When a (100) film of MnP (about 8 Å thick) is calculated with DFT (PBE), the net magnetic moment is 1.01 μB per atom.

We ran PET-OMat-S (machine-learned potential) on As substituting for Si in V6GaSi in Pm-3 (1 in 4) and found that its substitution energy is 0.09 eV.

When a neutral Rh-on-Cu antisite in CuRh2Se4 in I41/amd (28-atom cell) is calculated with DFT (PBEsol), the density of states within about 0.4 eV of the Fermi level is 0.475 states/eV per atom.

When tetragonal CoFe2Mn in P4/mmm is calculated with DFT (PBE), the calculated band gap is 0.00 eV.

We ran SCAN on the orthorhombic ordered Hf0.25Zr0.25Ti0.5O2 (010) surface in Imm2 (thickness t = 10.1 Å) (remark: doubtful: it includes the strain energy of another functional's geometry) and found that its surface energy is 1.06 J/m².

When the tetragonal Al4CuRu (100) surface in I422 (thickness t = 11.9 Å) is calculated with r²SCAN+rVV10 (remark: doubtful: it includes the strain energy of another functional's geometry), the surface energy is 1.93 J/m².

We ran SevenNet-l3i5 (machine-learned potential) on Ba2CaTa3O9 in P-3m1 and found that its transverse speed of sound in a polycrystal is 2.857 km/s and its elastic Debye temperature is 398.6 K.

We ran PBE+D3(BJ) on P substituting for Se (site 1 of 2) in Ga4TeSe2S in P3m1 (1 in 8) (remark: doubtful) and found that its net spin moment of the cell is 0.333 μB and its largest spin moment on one atom is 0.032 μB.

When the monoclinic IrRu (100) surface in C2/m (thickness t = 13.2 Å) is calculated with revPBE (remark: doubtful: it includes the strain energy of another functional's geometry), the surface energy is 2.27 J/m².

When a neutral missing N atom (v(N)) (site 2 of 4) in monoclinic ordered Ta0.375Nb0.625N in Pm (32-atom supercell) is calculated with DFT (r2SCAN), the density of states within about 0.4 eV of the Fermi level is 0.232 states/eV per atom.

We ran DFT (PBE) on the (010) surface of GaAlN2 in Cm (4.8 Å film) and found that its mean distance to the nearest neighbour is 1.855 Å, its distance between the film's outermost nuclei is 3.264 Å and its shortest distance between two atoms is 1.801 Å.

We ran DFT (PBE) on the tetragonal CaO4W (001) surface (thickness t = 8.6 Å) and found that its ionization potential is 7.61 eV.